First-principles data

Task: estimate the r2SCAN+rVV10 result for InSn3Sb (C2/m) (element: Sn).
Answer: site-to-site spread in ¹¹⁹Sn isomer shift (δ_max − δ_min) 0.04 mm/s and ¹¹⁹Sn Mössbauer quadrupole splitting ΔE_Q 1.09 mm/s